First-principles data

Q: What does r2SCAN give for La2SiO5 (C2/c) (+1.5% biaxial strain in the (001) plane)?
A: The lattice parameter a is 11.61 Å, the b is 12.03 Å, the c is 11.53 Å, the volumetric mass density is 4.835 g/cm3, the mean nearest-neighbor separation is 1.918 Å and the smallest first-neighbour distance of silicon is 1.630 Å.

Task: estimate the RPA@r2SCAN result for iron aluminum sulfide (Fe<sub>2</sub>AlS<sub>2</sub>) (I4/mmm, #139).
Answer: heat of formation -0.2 eV per atom